Simulation summary

orthorhombic Zr2NbN3 (space group Immm) by PBE => a 3.203 Å, b 4.531 Å, lattice parameter c 9.642 Å, ρ 7.533 g/cm3, mean distance to the closest neighbouring atom 2.255 Å, shortest Nb–X distance (X in the first shell) 2.265 Å
orthorhombic KTiOTe (space group Pmm2), +1% isotropic strain within the (010) plane by PBE => a 3.648 Å, b 4.778 Å, lattice parameter c 6.391 Å, ρ 3.437 g/cm3, mean distance to the closest neighbouring atom 2.352 Å, shortest Ti–X distance (X in the first shell) 1.946 Å
HfTiSi4 (space group Amm2), +1.5% uniaxial strain along [100] by PBEsol => a 3.657 Å, b 3.573 Å, lattice parameter c 13.87 Å, ρ 6.208 g/cm3, mean distance to the closest neighbouring atom 2.538 Å, shortest Si–X distance (X in the first shell) 2.419 Å
Zr2SSeTe2 (space group P3m1) by PBE+D3(BJ) => a 3.786 Å, lattice parameter c 12.54 Å, ρ 5.854 g/cm3, mean distance to the closest neighbouring atom 2.708 Å, shortest Te–X distance (X in the first shell) 2.902 Å, maximum distance from Te to its first-shell neighbors 2.913 Å